harmonic transition-state theory on RPBE//rev-vdW-DF2 gives HCHO(a) → CH2(a) + O(a) on the Rh(111) facet a log10(kf/s⁻¹) at 200 °C of 1.8, a log10(kf/s⁻¹) at 300 °C of 3.9, a log10(kf/s⁻¹) at 400 °C of 5.3, a log10 of the backward rate constant in site⁻¹ s⁻¹ at 300 °C and unit coverages of 0.9 and a log10 of the fraction of gas-phase collisions with the surface that lead to reaction at 300 °C of -11.0.

harmonic transition-state theory on RPBE//rev-vdW-DF2 predicts that HI(a) + Cl(a) → HCl(a) + I(a) on Mo(110) has a 200 °C forward rate constant per site at unit coverages, log10(k/s⁻¹) of 10.6, a 300 °C forward rate constant per site at unit coverages, log10(k/s⁻¹) of 11.0, a 400 °C forward rate constant per site at unit coverages, log10(k/s⁻¹) of 11.3 and a log10 of the backward rate constant in site⁻¹ s⁻¹ at 300 °C and unit coverages of 9.1.